Calculations on the elementary step RhH(PF3)2* + H* → Rh(PF3)2* + H2* on Rh(111) with rev-vdW-DF2 (remark: this method missed its lab check; a bond is so stretched that an adsorbate may be little more than its pieces; a ligand is bound by another atom than usual; the barrier may be far too high, as the path may not begin at the reactant's lowest pose; no saddle was found on the path) yield an energy barrier of the proposed pathway from the isolated adsorbed reactants of 1.06 eV. Calculations on the reaction of adsorbed MoO2I2 with adsorbed AlH2 to form adsorbed AlH2I and MoO2I on Mo(110) with optB88-vdW//rev-vdW-DF2 (remark: the same calculation in rev-vdW-DF2 missed its lab check; no saddle, and the path may rise further) yield an energy barrier of the proposed pathway from the isolated adsorbed reactants of 1.11 eV.